Calculated properties

zinc blende GaAs, hydrogen–boron complex (H_{i}–B_{Ga}), charge state +1, Cs symmetry / HSE06 at r2SCAN's lattice (remark: the structure may be metastable in r2SCAN) / bond length H-As (at the defect, 64-site cell, one k-point): 1.535 Å / mean distance from B to 4 As neighbours (for the defect's B, 64-site cell, one k-point): 2.149 Å